Si2CN4 (Aea2), Be on C's site | DFT-r2SCAN (remark: the spin is unsure; this charge state isn't settled) | local moment on the Be atom (charge +3, in its PAW sphere): 0.06 μB | local moment on the Be atom (charge 0, in its PAW sphere): -0.04 μB | local moment on the Be atom (charge -1, in its PAW sphere): -0.05 μB